Formula; Space group; Method; Pu-projected spin moment magnitude from a calculation with spin-orbit coupling [μB]
NaCa2PuTe4 (sodium calcium plutonium telluride); #10; r2SCAN+rVV10; 4.79